Compound; Symmetry; Case; Functional; Remark; Result
Sn3GeO8; Cmmm; -; DFT-HSE06; -; calculated energy band gap 2.7 eV
tetragonal Ba2O6SnTi; P4/mmm; biaxial ε∥ = -1%, (001) plane; DFT-PBE; -; "unit-cell parameter a 5.745 angstrom; cell length c 4.156 angstrom; volumetric mass density 6.504 g/cm3; mean nearest-neighbour distance 2.185 angstrom; shortest center-to-vertex distance in the Ba coordination polyhedron 2.873 angstrom; maximum first-shell bond length around barium 2.906 angstrom"
cubic sodium tetraselenophosphate; I-43m; -; PET-OMat-S (machine-learned potential); -; lowest zone-center optical phonon frequency (negative if imaginary) 61.07 1/cm
orthorhombic Al2CuRu; Cmme; under uniaxial strain of +2.4% in the [100] direction, other dimensions fixed; DFT-r2SCAN; -; "mean nearest-neighbour distance 2.551 angstrom; shortest center-to-vertex distance in the Cu coordination polyhedron 2.556 angstrom; maximum first-shell bond length around copper 2.897 angstrom"
orthorhombic Cd2SiO4 (cadmium orthosilicate); Pbam; -; DFT-HSE06; -; calculated energy band gap 2.5 eV
BaSrCoNiO5; Pmmm; -; DFT-PBE; -; "unit-cell parameter a 3.763 angstrom; lattice parameter b 5.579 angstrom; cell length c 5.595 angstrom; volumetric mass density 5.975 g/cm3; mean nearest-neighbour distance 2.065 angstrom; shortest center-to-vertex distance in the Sr coordination polyhedron 2.697 angstrom"
monoclinic MoO4Zr; P21; +4.5% uniaxial deformation along [001]; PET-OMAD-S (machine-learned potential); -; atomic volume 11 Å³/atom
orthorhombic Ir2O8RuV; Cmm2; -; revPBE; -; magnetization M 0.1 μB per atom
monoclinic K2Rb2S3Se3; Cm; -; PW91; -; mh* (harmonic average over directions) 2.190 mₑ
hexagonal C2HfSi; P63mc; -; DFT (LDA); -; conduction-band effective mass 0.47 mₑ
HfTi3Si2Ge2; Pm; -2% uniaxial strain along [100]; DFT-PBEsol; -; "unit-cell parameter a 4.999 angstrom; lattice parameter b 3.723 angstrom; cell length c 6.685 angstrom; volumetric mass density 6.988 g/cm3; mean nearest-neighbour distance 2.525 angstrom; shortest center-to-vertex distance in the Ti coordination polyhedron 2.530 angstrom"
ZrSnO4; P21; on the lattice of GeSnO4; DFT-r2SCAN; -; calculated minimum direct band gap 3.198 eV
Co2InBi; P21; at 4 GPa; DFT-PBE; -; "unit-cell parameter a 5.076 angstrom; lattice parameter b 5.065 angstrom; cell length c 5.123 angstrom; volumetric mass density 11.15 g/cm3; mean nearest-neighbour distance 2.602 angstrom; ⟨d⟩ from the Bi site to its 13 NNs 2.935 angstrom"
monoclinic Al5As5GaP; Cm; -; r2SCAN+D4; -; ΔHf -0.6 eV per atom
L12 Fe3Pt; Pm-3m; +1% biaxial strain in the (001) plane; DFT-PBEsol; -; calculated energy band gap 0.0 eV
monoclinic Hf2S8TiZr; P2/m; biaxial ε∥ = -1%, (001) plane; PBE+D3(BJ); doubtful; conduction-band effective mass 0.55 mₑ